Calculated properties

crystal  symmetry  functional  remark  formation energy [eV/atom]
CoPt₄Ni₄  I4/mmm, no. 139  PET-OMat-S (machine-learned potential)  -  -0.05
CoPtCu₄  P3̄m1, no. 164  optPBE-vdW  doubtful: it includes the strain energy of another functional's geometry  0.04
LaGe  Cmcm, no. 63  PET-OMat-S (machine-learned potential)  -  -0.86
ScInGa₂O₆  Imm2, no. 44  r2SCAN  -  -2.45
La₈Pt₂Se₂Te₃S  C2/m, no. 12  r2SCAN  -  -1.81
Pt₆AgAu₃Cu₄  P1, no. 1  PET-OMAD-S (machine-learned potential)  -  -0.01
Au₅Ag₄Zn₄  I4/m, no. 87  SG4  doubtful: it includes the strain energy of another functional's geometry  -0.13
BaPd₅Au₇  Imm2, no. 44  r2SCAN  -  -0.26